{"compound": "Na2Ce2RhAs3", "space_group": "#194", "system": "(0001)-oriented surface", "method": "r²SCAN+rVV10", "valence band maximum below the vacuum level [eV]": 2.19}
{"compound": "LiZrGa2", "space_group": "#123", "system": "(211)-oriented surface", "method": "r²SCAN+rVV10", "surface energy [J/m²]": 1.70}